- amorphous Al2O3 with 7.2 OH/nm², reaction SiPh(OMe)3 → SiPh(OMe)2* + OMe* (with one of the surface's OH pulled off it and onto the Si, so that the unit has no bond to the surface; SiPh(OMe)3 = trimethoxy(phenyl)silane), 2.22 nm² cell: r2SCAN+rVV10 (remark: one patch of a glass that a learned potential made; the slab has a lower form) transition-state Bader charge of the reacting Al atom 2.59 e, transition-state Bader charge of the reacting Si atom 3.24 e